compound	system	method	calculated min. direct gap [eV]	lab value
chalcopyrite-type P2SiZn (110)	d_slab = 9.6 Å	HSE06@PBE	1.799	bulk P2SiZn (I-42d): smallest direct gap = 2.96 eV (298 K)